DFT results

rhombohedral Mg2MnWO6 in R3 by hybrid DFT (HSE06) => formation energy -2.4 eV per atom
TiMnP in P-62m, no spin by DFT (r2SCAN) => bulk modulus 226 GPa